First-principles data

a complex of one Hf-site La dopant and one O vacancy at the (011)-oriented head-to-tail 90° domain wall of polar orthorhombic HfO2 (Pca21) (a twin that exchanges b and c, by the operation (a,c,b), charge +1, defect at (0.5, 0, 0.5) and (0.25, -0.25, 0.75) of the non-polar parent's cell, 3-fold O site, one defect per 74 Å² of wall, wall moving with oxygen staying in its cation tetrahedron) was studied in HSE06 on r2SCAN+rVV10 geometries (remark: not checked against measurements; the periodic cell distorts the wall's potential step; the wall slides freely from some places; only estimated from the clean wall's barrier; uncorrected for its images' field, which can attract the wall), where its overall energy barrier for the domain wall to pass the defect, easier direction equals 0.907 eV and its overall energy barrier for the domain wall to pass the defect, harder direction equals 1.147 eV.